{"compound": "Al2Ti6O", "space_group": "P-3m1", "method": "r2SCAN meta-GGA", "(ρλ)_max (worst transport axis) [×10⁻¹⁶ Ω m²]": 41.3}